First-principles data

- raspite (PbWO4) [P21/c], at 300 K: DFT-r2SCAN frequency below which phonons contribute 50% of κL in 100 nm grains 42 1/cm, frequency below which phonons contribute 90% of κL in 100 nm grains 380 1/cm